Simulation summary

We ran PBEsol on rescaled r2SCAN geometries on the Mn_Cu–P_Cu defect pair in Cu in Fm-3m (108-site cell, d_pair = 4.41 Å, site-to-site distance 4.37 Å, 2 host neighbors in common) (remark: the same calculation in r2SCAN missed its lab check on indium's pairs in Cu and Ag) and found that its binding energy (positive if they attract) is 0.016 eV.
We ran r²SCAN on (111) cleavage through a layer of substitutional Sc on Co sites in CoSi2 in Fm-3m (fluorite lattice, Sc sheet at 2.05 per nm² = 1 per 4 2D primitive cells, neutral cell, interplanar spacing at the cut 1.53 Å, Si termination on both cleaved faces) (remark: not checked against measurements) and found that its change in the rigid work of separation per Sc atom (from the pure crystal's) is -1.30 eV, its peak traction (in rigid separation) is 28.0 GPa and its relative change in the peak traction (from the pure crystal's) is -9.1 %.
We ran transition-state theory with Eckart tunneling on r2SCAN-D4//ωB97X-D3(BJ) on the formation of CH3N(CH3)SiH2GeH3 from SiH3N(CH3)2 and GeH2 via gas-phase insertion (remark: the same calculation in ωB97M-V missed its lab check on rates; part of the path wasn't followed, so the barrier may be higher; overstated, as the saddle lies below the reactants; may be far slower at low pressure) and found that its log10 of the rate constant in cm³ molecule⁻¹ s⁻¹ (100 °C, high-pressure limit) is -9.4, its log10 of the rate constant in cm³ molecule⁻¹ s⁻¹ (200 °C, high-pressure limit) is -9.4, its log10 of the rate constant in cm³ molecule⁻¹ s⁻¹ (300 °C, high-pressure limit) is -9.4 and its log10 of the rate constant in cm³ molecule⁻¹ s⁻¹ (400 °C, high-pressure limit) is -9.4.
When the band of the symmetric C-H stretch of CH2 bonded to N and Ru (mixed with the symmetric C-H stretch of CH3 bonded to N; one mode per cell) at the reacting site after the step NMe2* → MeN=CH2* + H* (earlier: NMe2 is adsorbed alone) on Ru(0001) (clean) (supercell cross-section 1.0 nm²) is calculated with GGA-PBEsol (remark: not checked against measurements; the product may have lower forms), the infrared intensity (per cell, field normal to the surface) is 7.1 km/mol.
We ran r²SCAN on O on As's site at the Ga core of the perfect 60° dislocation in GaAs in F-43m (Burgers vector 1/2⟨110⟩, line along ⟨110⟩, glide plane (111), core structure: glide set, with a 5/7 ring and a single period, one defect per 16.0 Å of line) (remark: this method missed its lab check in Si) and found that its binding energy to the dislocation (positive if they attract, charge 0) is 1.38 eV.
When a Pt interstitial in 4H-SiC (4H, charge state +1, S = 1/2, approximately C1 symmetry) is calculated with r2SCAN on HSE06 geometries, the net spin on all the C atoms is 0.73 electrons, the net spin on all the Pt atoms is 0.14 electrons and the net spin on all the Si atoms is 0.12 electrons.
We ran rev-vdW-DF2 on the reaction HfH(cyclo[CCHCHCHCH])(Cp)* → Hf(cyclo[CCHCHCHCH])(Cp)* + H* on Hf/N-terminated HfN(100) (remark: this method puts whole depositions too far uphill) and found that its reaction energy (each species adsorbed separately) is 0.78 eV.
We ran rev-vdW-DF2 on the dissociative step Si2H6* → 2 SiH3* on the Si-terminated NbSi2(10-12) slab precovered to 13.7 Si nm⁻² (cell cross-section 1.53 nm^2) (remark: this method missed its lab check on clean surfaces' barriers; the layer has a lower arrangement that the search missed) and found that its activation barrier from the adsorbed reactant is 0.96 eV, its reverse activation barrier from the separately adsorbed products is 1.96 eV and its energy of the transition state relative to the gas-phase reactant is 0.51 eV.
We ran HSE on a substitutional Ba impurity at the Ta site in ferroelectric LiTaO3 in R3c (remark: the host's gap is unsure) and found that its transition level above valence band (+3/+1) is 1.60 eV, its transition level below conduction band (+3/+1) is 3.83 eV, its transition level above valence band (+1/-1) is 1.69 eV, its transition level below conduction band (+1/-1) is 3.74 eV, its transition level above valence band (-1/-3) is 2.25 eV and its transition level below conduction band (-1/-3) is 3.18 eV.
We ran rev-vdW-DF2//r2SCAN+rVV10 on the removal of one surface atom as AlF3(g) on initially bare α-Al2O3(1-102), after replacing 6.6 O per nm² by 2 F each (1.22 nm² cell) (remark: not checked against measurements; a rebuilt layer, which a real surface needn't reach; an upper bound) and found that its removal energy (at the easiest site found, with any ligands taken from the surface) is 3.78 eV.
We ran PBEsol on HSE06 geometries on a complex of a substitutional Sn impurity at the Ga site and a substitutional Li impurity at the Ga site in hexagonal GaN (charge 0, spin 1/2, about C1 symmetry, nucleus: N with 3 Ga at 1.94 to 1.95 Å and 1 Li at 2.34 Å, with the most spin) and found that its isotropic ¹⁴N hyperfine coupling a is 15.4 MHz, its axial ¹⁴N hyperfine coupling b (A∥ = a + 2b) is 23.8 MHz, its quadrupole coupling eQVzz/h of ¹⁴N is 1.95 MHz and its net spin on the atom (in its Voronoi cell) is 0.519 electrons.
When a Zn atom (neighbours O at 1.94, 1.95, 2.02 and 2.05 Å; nearest metal Ga at 2.97 Å; 2.21 Å from the defect) at interstitial H (charge +1; as a hydroxyl; nearest metals Zn at 2.2 Å, Zn at 2.6 Å, Ga at 2.7 Å, Ga at 2.8 Å and In at 2.9 Å) in a-In–Ga–Zn–O with cation ratio In:Ga:Zn = 1:2:1 is calculated with r²SCAN (remark: not checked against measurements; a learned potential made the glass; without the cell's charged background, about 0.2 eV higher per unit of positive charge; with the core hole its sign may differ), the initial-state Zn 1s binding-energy shift (relative to its element's mean in the defect-free film) is 0.06 eV and the initial-state Zn 1s binding-energy shift (relative to the same atom without the defect) is 0.48 eV.
When layer of Cl adatoms on the Al-terminated (10-11) surface of Ni2Al3 (cell cross-section 1.21 nm^2) is calculated with r2SCAN+rVV10//rev-vdW-DF2 (remark: not checked against measurements), the mean formation energy per adsorbate (0.8 per nm², against Cl2(g)) is -3.14 eV, the mean formation energy per adsorbate (4.1 per nm², against Cl2(g)) is -2.95 eV, the mean formation energy per adsorbate (5.8 per nm², against Cl2(g)) is -2.83 eV, the mean formation energy per adsorbate (8.3 per nm², against Cl2(g)) is -2.67 eV, the mean formation energy per adsorbate (9.9 per nm², against Cl2(g)) is -2.56 eV and the mean formation energy per adsorbate (10.8 per nm², against Cl2(g)) is -2.45 eV.
When a complex of a substitutional N impurity at the O site and a substitutional F impurity at the O site in ordered Hf0.5Zr0.5O2 in Pc (polar orthorhombic phase, Hf and Zr in alternate (001) planes, charge +1, spin 1/2, on the O site with 1 Hf and 2 Zr at a mean 2.11 Å and the O site with 2 Hf and 1 Zr at a mean 2.11 Å, about C1 symmetry, nucleus: F with 2 Zr at 2.14 to 2.29 Å and 1 Hf at 2.31 Å, part of the defect, 2.85 Å from the atom with the most spin) is calculated with PBEsol on HSE06 geometries (remark: this charge is never the stable one; in a test radical the isotropic part was over 25% off the all-electron value), the isotropic ¹⁹F hyperfine coupling a is -7.45 MHz and the axial ¹⁹F hyperfine coupling b (A∥ = a + 2b) is 1.73 MHz.
We ran RPBE ΔSCF on r2SCAN+rVV10 geometries on a Cl atom (bonded to 3 Co of the surface; one of 4 alike) of reacted GeCl4 (split into Ge (on Co) and 4 × Cl (on Co)) on Co(0001) (clean surface) (coverage = 1.19/nm2) (remark: not checked against measurements; other products may be lower) and found that its core-level Cl 2p3/2 binding-energy shift (relative to Cl bonded to Ge in gaseous GeCl4, after adding the adsorbate-free surface's work function) is -2.99 eV.
When a Cl interstitial in alpha-SnO in P4/nmm is calculated with DD-RSH-CAM + a hydrogenic model with r2SCAN's band mass (remark: an unsure finite-size correction; a lower state may be missing; the host's gap may be too wide; this method missed its lab check), the transition level above valence band (+1/0) is 0.55 eV.